We ran r²SCAN on SrCuGe (space group P6̄m2) and found that its density is 5.31 g/cm³, its energy above competing phases is 21 meV/atom, its cohesive energy is 3.65 eV/atom and its states at Fermi level is 0.59 per eV per atom.
We ran r²SCAN on V6CoNi (space group Pm-3) and found that its density is 7.11 g/cm³, its energy above competing phases is 3 meV/atom, its cohesive energy is 4.82 eV/atom and its states at Fermi level is 0.98 per eV per atom.
We ran r²SCAN on Cs₂MgSnTe₄ (space group I4̄2m) and found that its density is 4.74 g/cm³, its energy above competing phases is -9 meV/atom and its cohesive energy is 2.87 eV/atom.
When Zr₂CAs (space group P6₃/mmc) is calculated with r²SCAN+rVV10, the density is 6.82 g/cm³, the energy above competing phases is 27 meV/atom, the cohesive energy is 6.85 eV/atom and the states at Fermi level is 0.52 per eV per atom.
When K₂CN₂ (dipotassium cyanamide) (space group C2/m) is calculated with r²SCAN+rVV10, the density is 2.24 g/cm³, the energy above competing phases is -167 meV/atom and the cohesive energy is 4.46 eV/atom.
We ran GGA-PBEsol on half-Heusler FeTiTe and found that its density is 7.85 g/cm³ and its energy above competing phases is -45 meV/atom.
We ran r²SCAN on YGaO3 (space group R-3) and found that its density is 5.76 g/cm³, its energy above competing phases is 162 meV/atom and its cohesive energy is 5.97 eV/atom.
When half-Heusler NbRuSb (space group F4̄3m) is calculated with r²SCAN+rVV10, the density is 9.04 g/cm³, the energy above competing phases is -201 meV/atom and the cohesive energy is 5.94 eV/atom.
We ran r²SCAN on RbTaO₃ (rubidium tantalate) (space group R3m) and found that its density is 7.88 g/cm³, its energy above competing phases is 22 meV/atom and its cohesive energy is 6.25 eV/atom.
We ran r²SCAN on HoCd₃Pb (space group Imma) and found that its density is 9.78 g/cm³, its energy above competing phases is 35 meV/atom and its states at Fermi level is 0.38 per eV per atom.
When Ba2Cu(PO4)2 (space group C2/m) is calculated with r²SCAN+U, the density is 4.21 g/cm³ and the energy above competing phases is -15 meV/atom.
We ran r²SCAN on YCu₄Si₂ (space group Cmmm) and found that its density is 6.56 g/cm³, its energy above competing phases is 35 meV/atom, its cohesive energy is 4.57 eV/atom and its states at Fermi level is 0.27 per eV per atom.
When Na5SbO5 (space group C2/m) is calculated with r²SCAN, the density is 3.69 g/cm³, the energy above competing phases is 11 meV/atom and the cohesive energy is 3.71 eV/atom.
When Sc₃P₂Te (space group Immm) is calculated with r²SCAN, the density is 4.29 g/cm³, the energy above competing phases is 85 meV/atom, the cohesive energy is 5.09 eV/atom and the states at Fermi level is 0.33 per eV per atom.
We ran r²SCAN+rVV10 on BiAlTeO₆ (space group P3̄1c) and found that its density is 6.87 g/cm³, its energy above competing phases is 2 meV/atom and its cohesive energy is 4.78 eV/atom.
When NdNiGe₂ (space group Cmcm) is calculated with r²SCAN, the density is 7.80 g/cm³, the energy above competing phases is -34 meV/atom and the states at Fermi level is 0.42 per eV per atom.
When Hf4CuSi4 (space group C2/m) is calculated with r²SCAN, the density is 10.07 g/cm³, the energy above competing phases is -9 meV/atom, the cohesive energy is 6.13 eV/atom and the states at Fermi level is 0.32 per eV per atom.
We ran r²SCAN+rVV10 on Hg₅Se₄S (space group R3m) and found that its density is 7.93 g/cm³, its energy above competing phases is 32 meV/atom, its cohesive energy is 1.98 eV/atom and its states at Fermi level is 0.01 per eV per atom.
We ran r²SCAN+rVV10 on Cu₂ZnGeTe₄ (space group I4̄2m) (non-spin-polarized) and found that its density is 6.01 g/cm³, its cohesive energy is 3.21 eV/atom and its states at Fermi level is 0.036 per eV per atom. In the lab, Cu2ZnGeTe4 (stannite, I-42m) shows a density of 6.067 g/cm³ (300 K, X-ray).
When TlNbSe₂ (space group P6̄m2) is calculated with r²SCAN, the density is 8.18 g/cm³, the energy above competing phases is -13 meV/atom, the cohesive energy is 4.25 eV/atom and the states at Fermi level is 0.32 per eV per atom.
We ran r²SCAN+U on spinel cobalt gallate and found that its density is 5.98 g/cm³ and its energy above competing phases is -50 meV/atom.
We ran GGA-PBEsol on Cu (space group Fm-3m) and found that its density is 9.33 g/cm³, its energy above competing phases is 0 meV/atom and its states at Fermi level is 0.30 per eV per atom. In the lab, Cu (Fm-3m) shows a density of 8.96 g/cm³ (cubic, 298 K).
When Na₂Gd₂Ti₃O₁₀ (space group I4/mmm) is calculated with r²SCAN+U, the density is 5.38 g/cm³ and the energy above competing phases is 79 meV/atom.
We ran r²SCAN+rVV10 on HfAsTe (space group Immm) and found that its density is 9.50 g/cm³, its energy above competing phases is 1 meV/atom, its cohesive energy is 5.01 eV/atom and its states at Fermi level is 0.11 per eV per atom.